Calculated properties

| Formula | Space group | System | Theory | Variation of the optical absorption onset with polarisation (SOC included) [eV] | Absorption coefficient α at λ = 589 nm (SOC included) [per μm] | Maximum theoretical photovoltaic efficiency of a 500 nm thick absorber layer including spin-orbit coupling [%] | Independent-particle electronic dielectric constant ε$_{∞}$ with SOC |
|---|---|---|---|---|---|---|---|
| ZnBeTe$_{2}$ | #115 | gap: HSE06, wavelength: 589, thickness: 500 | r2SCAN with spin-orbit coupling, by independent particles and with the shift to HSE06's gap | 0.36 | 0 | 5.7 | 7.21 |